Simulation summary

| formula | space group | method | formation energy from the elements [eV/atom] |
|---|---|---|---|
| monoclinic Sn3Si3GeC3 | Cm | r²SCAN | 0.45 |
| Nb5Al | Cmmm | HSE | -0.15 |
| orthorhombic intermetallic IrCu2Al3 | Cmmm | GGA-PBEsol | -0.47 |
| orthorhombic intermetallic TaW3 | Immm | mBEEF | -0.10 |